DFT results

We ran HSE06 on r²SCAN geometries on ZnTe (F-43m) with 6.25% of the Te atoms replaced by Br (1.1×10²¹ cm⁻³) (regular array of uncharged dopant atoms, r2SCAN+rVV10-optimized cell of the undoped host, spin-orbit effects omitted) (remark: not checked against measurements; the band is ill-defined at some k-points) and found that its spectral weight kept by the unfolded band (at the Fermi surface) is 55 %, its share of the band on Br (at the Fermi surface) is 6.1 % and its share of the band on the replaced atom before doping (at the Fermi surface) is 2.9 %.

When 3C-SiC:Se (F-43m, [Se] = 1.5×10²¹ cm⁻³, 3.12% of Si sites) (non-SOC calculation, ordered array of charge-neutral dopants, undoped r2SCAN cell parameters, dopant point group -43m) is calculated with DFT-r2SCAN (remark: not checked against measurements; another form is close in energy, and other methods may prefer it), the spectral weight kept by the unfolded band (at the Fermi surface) is 56 %, the share of the band on Se (at the Fermi surface) is 18 % and the share of the band on the replaced atom before doping (at the Fermi surface) is 2.2 %.